{"compound": "a-InGaZnO4 (cooling rate 3 K/ps)", "system": "Zn atom (bonded to 5 O; 2.39 Å from the defect) at interstitial H (charge +1; as a hydroxyl; nearest metals Zn at 2.4 Å, Zn at 2.5 Å, In at 2.7 Å, Ga at 2.7 Å and Zn at 2.8 Å)", "method": "LAK on r2SCAN geometries", "remark": "such values missed their lab check; a learned potential made the glass; includes a lasting rearrangement of the glass", "electric quadrupole interaction constant C_Q(⁶⁷Zn) [MHz]": -25.5}